Calculated properties

* NbV2In (space group Fm-3m), (110) surface: PBEsol work function 4.59 eV
* SiP2O7 (space group No. 4): HSE06 calculated least direct gap 7.96 eV
* FeCoAl2 (space group No. 139): r2SCAN volume 11.9 Å³/atom
* AlMo3N5 (space group No. 63): r2SCAN (remark: the magnetic order is undecided) magnetic moment 0.00 μB/atom
* ordered Hg0.25Zn0.75Se (space group No. 121), light: lamp, lifetime: 1, gap: HSE06, bands: semilocal, shift: 0.18: HSE06, with r2SCAN's spin-orbit correction and a shift set by hand (remark: with an input set by hand) calculated band gap in the cell 1.74 eV
* Rb3CaY3Te7 (space group P3m1): BEEF-vdW volume 38.4 Å³/atom
* Zn3MnVN4 (space group No. 215): r2SCAN density 5.21 g/cm³, energy above competing phases 339 meV/atom, cohesive energy 3.68 eV/atom, states at Fermi level 0.34 per eV per atom
* BaCo2NbN3 (space group No. 14): r2SCAN magnetic moment 0.00 μB/atom
* MnCo2P (space group No. 225), (331) facet: r2SCAN work function 4.50 eV
* Zr4V3CrAs4 (space group No. 11): r2SCAN formation energy -0.92 eV/atom
* VSb3S6 (space group No. 11): r2SCAN+rVV10 volume 23.4 Å³/atom
* B6Se (space group R-3m): r2SCAN volume 9.5 Å³/atom
* GdZn3O4 (space group P3): r2SCAN (remark: the magnetic order is undecided) magnetic moment 0.10 μB/atom
* PtHfTeSe6 (space group No. 163): r2SCAN+rVV10 density 7.12 g/cm³, energy above competing phases 78 meV/atom, cohesive energy 4.10 eV/atom
* orthorhombic CuGeO3 (space group Pmma): r2SCAN+U largest atomic moment 0.73 μB, magnetisation 0.00 T, lead of parallel spins over the best other order -15 meV per magnetic atom
* LiNiMnO4 (space group No. 74): r2SCAN+U formation energy -1.71 eV/atom